Calculated properties

Compound & System & Functional & Shortest Ni–Rh interatomic distance involving the solute [Å] & Bader partial charge of the Ni impurity atom [e] & Hirshfeld-partitioned magnetic moment of solute Ni [μB] & Voronoi volume of the Ni solute [Å³] \\
\hline
Ni at the Σ3 (112)[1-10] symmetric tilt grain boundary in fcc Rh & most stable site, one solute atom per 0.71 nm² & DFT-r2SCAN & 2.55 & 0.21 & 0.67 & 13.3 \\